Within r²SCAN, a neutral Ni vacancy defect (Vac_Ni) in TaNi2Pt [I4/mmm] (Ni-rich growth conditions) is found to have a defect formation energy of 1.8 eV.
Within r²SCAN, the (01-12) surface of LaYO3 [R-3] is found to have a γ_surf of 1.0 J/m^2.
Within r²SCAN, CaPd2O5 [Pbam] is found to have a net spin moment of 0.0 μ_B/atom.
When K2SO4 (Pnma) is measured, the shear modulus is 17.4 GPa and the Young's modulus is 44.1 GPa. β-potassium sulphate was studied in GGA-PBEsol, where its G equals 15 GPa and its modulus of elasticity equals 40 GPa.
Within the study of doping limits (r²SCAN, against HSE06's band edges), CuBS2 [Pna2_1] is found to have a p-type Fermi-level pinning energy above the valence-band maximum of -0.74 eV and an n-type doping limit below the CBM of 1.98 eV.
Within r²SCAN, La3Tl [Pm-3m] is found to have a density of 7.88 g cm⁻³, an energy above the lowest-energy combination of other phases of 3 meV atom⁻¹, a cohesive energy of the solid of 3.79 eV per atom and a N(EF) of 1.13 per eV per atom.
Sr15SnW8O40 [P1] was studied in r²SCANh, where its computed electronic band gap equals 3.4 eV.
Within HSE, ZnTiO3 [Fddd] is found to have a volume of 11 Å³ per atom.
Within r²SCAN, ordered TiRu2Sn0.5Ge0.5 [I4_1/amd] is found to have a formation energy of -0.7 eV per atom.
Mg4Hf3N7 [R3] was studied in r²SCAN, where its volume equals 11 Å³ per atom.
Within the study of a defect (r²SCAN+rVV10, against HSE06's band edges), H at an interstitial site (H_i) in Mg5Bi2Te2 [P4_2/nmc] is found to have an energy of formation of the defect with the Fermi energy at the gap centre, in the growth limit that favours it of 1.17 eV.
KNi2TiO3(AsO4) [R-3] was studied in r²SCAN+U, where its volume equals 13 Å³ per atom.
TaGeSi [P3_212] was studied in r²SCAN, where its density equals 10.25 g cm⁻³, its energy above the lowest-energy combination of other phases equals 84 meV atom⁻¹, its cohesive energy of the solid equals 5.80 eV per atom and its N(EF) equals 0.40 per eV per atom.
Sc3ZrN4 [Cmmm] was studied in r²SCAN+rVV10, where its computed electronic band gap equals 0.0 eV.
Within r²SCAN, an O interstitial (O_i) in Cs3SbO4 [Pnma] is found to have a binding energy of a single interstitial O atom of -0.79 eV, a relaxation volume of one O interstitial of 3.4 Å3 and a change in total magnetic moment of the cell on adding one O atom of 0.00 Bohr magnetons.
Within r²SCAN, a neutral O vacancy defect (Vac_O) in Li3Mn3O8 [Pmna] is found to have a total magnetic moment difference (cell with one vacancy minus perfect cell) of 2 Bohr magnetons.
Within r²SCAN+U+rVV10, Cu5Al5SiO12 [Pm] is found to have an interlayer sliding barrier of 1.99 meV Å⁻² and an interlayer slip barrier (harder-to-shear interface if there are two) of 1.99 meV Å⁻².
CsTi9AlSn2Sb4 [P-6m2] was studied in r²SCAN+rVV10, where its density equals 5.51 g cm⁻³, its energy above the lowest-energy combination of other phases equals 196 meV atom⁻¹, its cohesive energy of the solid equals 4.30 eV per atom and its N(EF) equals 0.70 per eV per atom.
Within HSE, Sr5Bi2Te2 [R3] is found to have a computed Eg^dir of 1.81 eV and a computed band gap with SOC of 1.33 eV.
Within r²SCAN+U, TlBa4Mo5O20 [I-4] (spin-restricted) is found to have a density of 5.28 g cm⁻³.
CsIn3Br6 (111) [Pnnm] was studied in r²SCAN+rVV10 (remark: perhaps lowered by a distortion), where its γ_surf equals 0.2 J/m^2.
palladium dioxide [P6_3mc] was studied in r²SCAN, where its volume equals 12 Å³ per atom.
Ac3MgIr [R3m] was studied in r²SCAN+rVV10, where its G equals 18 GPa and its modulus of elasticity equals 47 GPa.
Within r²SCAN+rVV10, LiMg3IrPtGa2 [P-3m1] is found to have a computed electronic band gap of 0.0 eV.